First-principles data

Task: estimate the optB86b-vdW result for the neutral point defect Co_Mg in MgCo6GaC2 [#225] (40-atom simulation cell) (remark: doubtful).
Answer: total spin magnetic moment of the cell 8.341 Bohr magnetons

Q: What does HSE06 give for the (110) CaCoTeO5 surface [#15] (thickness t = 10.1 Å)?
A: The electron affinity (EA) is 3.10 eV.

Q: What does HLE17 give for the (11-20) Al4N2PAs surface [#156] (thickness t = 3.5 Å)?
A: The electron affinity (EA) is 3.67 eV.

Q: What does r2SCAN give for the neutral point defect V_In in Sr2LaInTe4 [#10] (32-atom simulation cell)?
A: The computed max. energy gap near EF is 0.459 eV and the computed E_gap (HOMO-LUMO) is 0.000 eV.

Q: What does SevenNet-0 (machine-learned potential) give for Cd4HfSn3O12 [#2]?
A: The bulk modulus K is 165 GPa.

Q: What does PET-OMAD-S (machine-learned potential) give for the neutral point defect B_i in Ba2Pd6GeAs [#166] (30-atom supercell, elemental reference states)?
A: The E_form is 1.24 eV.

Task: estimate the HSE06 result for CoTe [#129].
Answer: near-Fermi-level density of states (DOS, window half-width ≈ 0.2 eV) 0.661 states/eV per atom and mean Fermi velocity ⟨vF⟩ 4.509 10⁵ m/s

Q: What does HSE06 give for the point defect Pb_Si in stishovite (SiO2) (site fraction 1/16)?
A: The substitutional energy is 9.30 eV.

Q: What does HSE06 give for Ag2HgGeS3Te [#8]?
A: The computed max. energy gap near EF is 0.830 eV and the computed E_gap (HOMO-LUMO) is 0.830 eV.

Task: estimate the r2SCAN result for Mg4YCu2 [#166].
Answer: unit-cell edge length a 4.832 Å, cell parameter along the c axis 20.47 Å, mass density 3.769 g/cm^3, average nearest-neighbor distance 2.671 Å and shortest interatomic distance d_min 2.605 Å

Q: What does MS-PBEl give for the (11-20) VNiGa surface [#187] (thickness t = 10.1 Å) (remark: doubtful: it includes the strain energy of another functional's geometry)?
A: The surface energy per unit area is 2.15 J/m2.

Task: estimate the PBEsol result for the point defect Mo_W (site 1 of 2) in W2Ru3Ir3 [#187] (site fraction 1/6).
Answer: near-Fermi-level density of states (DOS, window half-width ≈ 0.4 eV) 0.578 states/eV per atom

Task: estimate the LDA result for Ti6CuAl2 [#189] (remark: doubtful: it includes the strain energy of another functional's geometry).
Answer: E_form -0.18 eV per atom

Task: estimate the PBEsol result for Ti6C2O [#136].
Answer: E_form -1.16 eV per atom

Task: estimate the PBEsol result for the point defect Pb_Si in pyrochlore-type In2Si2O7 (site fraction 1/8).
Answer: computed max. energy gap near EF 1.513 eV and computed E_gap (HOMO-LUMO) 1.513 eV

Q: What does r2SCAN give for the (100) CaBe2Ge2-type ThCo2P2 surface (thickness t = 8.0 Å) (remark: doubtful: it includes the strain energy of another functional's geometry)?
A: The surface energy per unit area is 1.61 J/m2.

Task: estimate the r2SCAN result for a (010) slab of TiVO4 (approximately 8 Å in thickness, {100}-oriented in the parent tetragonal frame, selenium in place of the outermost oxygen).
Answer: largest local magnetic moment (spin contribution) 0.824 Bohr magnetons

Task: estimate the vdW-DF-C09 result for the neutral point defect Sc_Ti in Ba3ScTi2O9 [#164] (30-atom simulation cell) (remark: doubtful).
Answer: total spin magnetic moment of the cell 0.047 Bohr magnetons

Task: estimate the r2SCAN result for the (001) RhO2 surface [#205] (thickness t = 14.4 Å).
Answer: workfunction 5.80 eV

Q: What does HSE06 give for the (10-11) Ni3Sn2 surface [#166] (thickness t = 13.2 Å)?
A: The workfunction is 4.43 eV.

Task: estimate the PET-OMat-S (machine-learned potential) result for Mn8Fe3NiAs4 [#215].
Answer: polycrystalline shear wave velocity 2.526 km/s and θD from the mean sound velocity 370.7 K

Task: estimate the r2SCAN result for the point defect Sn_W in D019 WIr3 (site fraction 1/6).
Answer: near-Fermi-level density of states (DOS, window half-width ≈ 0.4 eV) 0.465 states/eV per atom

Task: estimate the rVV10 result for a 2D sheet of CdI2 [#164] (number of layers: 4).
Answer: harmonic average of the effective mass of holes over crystal directions 0.815 m_e

Q: What does r2SCAN give for TaNbIrAl3 [#186]?
A: The atomic volume is 15.3 A^3/atom.